Simulation summary

DFT-r2SCAN gives Sc2MgN in P63/mmc, #194 a shear modulus of 39 GPa and a Young's modulus of 100 GPa.
r²SCAN+rVV10 gives ordered SnSe0.25S0.75 in P-1, #2 a shear modulus of 21 GPa and a Young's modulus of 52 GPa.
DFT-r2SCAN predicts that Ca3Ir4Si4 in I-43m has a shear modulus of 60 GPa and a Young's modulus of 158 GPa.
DFT-r2SCAN gives Sc4AsS3 in R-3m, #166 a shear modulus of 63 GPa and a Young's modulus of 156 GPa.